Calculated properties

Calculations on CdPb₅S₆ (space group #12) with PET-OMat-S (machine-learned potential) yield a formation energy of -0.5 eV/atom.
Calculations on V₃NiIr₂ (space group #12) with SevenNet-0 (machine-learned potential) (remark: doubtful: it relaxed to a cell whose proportions differ from the given one's by over 8%) yield a formation energy of -0.4 eV/atom.
With HSE06 hybrid DFT, we obtain for Ta2Co3Au2 (space group R-3m) (remark: doubtful: it includes the strain energy of another functional's geometry) a formation energy of 0.2 eV/atom.
Calculations on MgRuO₃ (space group #182) with HSE06 hybrid DFT yield a formation energy of -1.5 eV/atom.